Calculated properties

crystal	symmetry	case	method	EPC constant λ (r2SCAN, SOC-corrected where applicable)
NbMoSi	Fmmm, #69	spin-orbit: if heavy	linear response in r²SCAN	0.75